Calculated properties

Compound & Symmetry & System & Method & Remark & Si-29 contact hyperfine constant [MHz] & Axial spin-dipolar term b of the ²⁹Si A-tensor (A∥ = a_iso + 2b) [MHz] \\
\hline
diamond cubic Si & Fd-3m & Pd on Si's site next to interstitial H, charge 0, spin 1/2, about C1 symmetry, nucleus: Si with 4 Si at 2.34 to 2.36 Å, 5.97 Å from the atom with the most spin & hybrid DFT (HSE06) & the isotropic part lacks core polarization & -23.9 & -4.25 \\
4H-carborundum & - & Si vacancy defect next to a Cl dopant on a C site, 4H polytype, charge 0, spin 1/2, on the hexagonal site of C and the quasi-cubic site of Si, about C1 symmetry, nucleus: Si with 4 C at 1.83 to 1.90 Å, 1.83 Å from the atom with the most spin & PBEsol on HSE06 geometries & the isotropic part lacks core polarization & 21.3 & 0.43 \\